Crystal  Case  Method  Remark  out-of-plane IR intensity per cell [km/mol]
α-cristobalite SiO2(101) with 4.9 single silanols per nm²  band of the symmetric C-H stretch of CH3 bonded to Si (3 modes per cell) at the reacting site after the step Hf-O-H* + SiMe3(NMe2) → Hf-O-SiMe3* + HNMe2 (earlier: HfCl4 binds at O-H and loses Cl as HCl, then H2O replaces the grafted group's Cl with OH, releasing HCl (three times)), 1.6 nm² cell  rev-vdW-DF2  not checked against measurements; another conformer than in r2SCAN+rVV10; the product may have lower forms  4.7